Compound; Case; Method; Remark; Ionisation energy (mean of both faces) [eV]; Electron affinity (mean of both faces) [eV]; Calculated band gap (counting any surface states) [eV]
free-standing SnO2 in the rutile structure (P42/mnm, (110) slab, thickness = 4 cation layers); (2×1) cell, NH-for-O substitution at a coverage of 2 per 43 Å² on each side; r²SCAN+rVV10; "not checked against measurements; sensitive to the arrangement of H; the k-mesh can miss a band edge"; 5.92; 4.55; 1.4